Simulation summary

Q: What does HSE give for Ce on the Mg site in magnesium monoxide (space group Fm$\bar{3}$m) (remark: not checked against measurements)?
A: The E$_{ZPL}$ (electron capture, initial charge +2) is 3.56 eV, the reorganisation energy λ for electron capture by a centre of charge +2 is 1.24 eV, the average phonon energy for electron capture in charge state +2 is 91 meV, the lower-bound Huang-Rhys factor for capture of an electron by the defect with charge +2 is 13.6, the classical ΔE$_{b}$ for nonradiative electron capture at charge +2 is 1.08 eV and the peak emission energy E$_{em}$ for electron capture at charge +2 (if radiative) is 2.32 eV.

Q: What does HISS give for nitrogen incorporated in place of oxygen in an amorphous oxide of In, Ga and Zn in the atomic ratio 2:1:3 (3-fold O site, pre-defect distances 1.88/1.92 Å to Zn and 2.04 Å to In) (remark: a learned potential made the glass; not checked against measurements, and a related check on crystals missed; a single hole may be bound too weakly; one site in one model; includes a lasting rearrangement of the glass)?
A: The effective Hubbard correlation energy U of the defect is -0.02 eV.

Task: estimate the r²SCAN+rVV10+SOC result for substitutional point defect Al_N in an unsupported h-BN monolayer (remark: the same atoms are lower as another defect; the conduction band edge is a weakly bound state; such values missed their lab check).
Answer: (+/0) level's depth below the conduction band minimum 4.23 eV and (0/−) level's depth below the conduction band minimum 1.44 eV

Task: estimate the harmonic transition-state theory on RPBE//rev-vdW-DF2 result for CCHCHCHC* dissociation to CCHCCHC* + H* at the (111) surface of nickel.
Answer: log₁₀ of the forward rate constant k$_{f}$ (s⁻¹) at 200 °C -3.4, log₁₀ of the forward rate constant k$_{f}$ (s⁻¹) at 300 °C -0.6, log₁₀ of the forward rate constant k$_{f}$ (s⁻¹) at 400 °C 1.4 and log10 of the site-normalized backward rate constant in s⁻¹ at unit coverages, 300 °C 8.3

Task: estimate the PBE0-D3(BJ) on r²SCAN+rVV10 geometries result for the reaction P=O + NH3 → P(NH2)-OH of one molecule with one P=O bond in B- and P-doped silica glass with B:P:Si = 3:2:14 (simulated as Si$_{28}$B$_{6}$P$_{4}$O$_{75}$) (at one 1.45 Å bond picked for a low transition state, with the attacked P bonded to O at 1.45, O at 1.56, O at 1.57 and O at 1.58 Å, and the double bond's O to P at 1.45 Å, the 1st of 2 such) (remark: not checked against measurements; the glass is a bond-switching model).
Answer: encounter complex energy relative to the infinitely separated molecule and glass -0.51 eV

Task: estimate the r²SCAN result for Cl diffusion along the coincidence interface of Cu(111) with N-terminated TiN(111) (matched at 4:3 surface cells, rotated by 30°, TiN strained by -2.4% and -2.4%) (remark: this method missed its lab check; an idealized interface).
Answer: E$_{m}$ of the Cl–vacancy complex on Cu sites, ∥ [$\bar{1}$01] 0.70 eV and E$_{m}$ of the Cl–vacancy complex on Cu sites, ∥ [1$\bar{2}$1] 0.70 eV

Q: What does CCSD(T)//PBE0-D3(BJ) give for the gas-phase reaction VF4 → VF3 + F (remark: the program warned about an electronic state)?
A: The enthalpy of bond dissociation at 298 K is 471.9 kJ mol⁻¹.

Task: estimate the r²SCAN-D4//ωB97X-D3(BJ) result for an intermediate complex in the ligand exchange CuI + AlCl3 → CuCl + AlCl2I in the gas phase (singlet, with both the old and the new bonds) (remark: not checked against measurements).
Answer: enthalpy at 298 K with respect to the infinitely separated reactants -158.4 kJ mol⁻¹

Q: What does PBEsol at r²SCAN's lattice give for an interstitial H atom adjacent to Na on the Zn site in wurtzite zinc monoxide (space group P6$_{3}$mc) (charge 0, Cs symmetry, local vibrational mode: the 3rd highest of 4, a bend or wag of H across its bond to O)?
A: The harmonic vibrational frequency is 800 cm-1.

Q: What does HSE give for interstitial He in monoclinic HfO2 (space group P21/c) (in the lowest form on its migration path) (remark: not checked against measurements)?
A: The relaxation volume in charge state 0 is 2.3 Å³.

Q: What does r²SCAN give for an O atom (bonded to 1 Ga and 3 Zn at 1.84 to 2.09 Å) in amorphous GaZnO_x (Ga/Zn = 1/2) (defect-free, melt-quenched sample 1) (remark: such values missed their lab check; a learned potential made the glass; the sign means little, as η is near 1)?
A: The ¹⁷O QCC (C_Q) is -2.71 MHz and the quadrupolar asymmetry parameter η$_{Q}$ is 0.92.

Task: estimate the r²SCAN result for an O vacancy near the interface of amorphous Al2O3 on amorphous InGaZnO4 (5.1 Å into the amorphous InGaZnO4 from interface 2, at a site bonded to 2 In + 2 Zn, Fermi level at the VBM of amorphous InGaZnO4, against O2 molecules) (remark: one site in one model; includes a wider rearrangement of the stack; not converged with the cell's size; a lower structure may be missing; not checked against measurements).
Answer: ΔH$_{f}$ (q = +2) -0.16 eV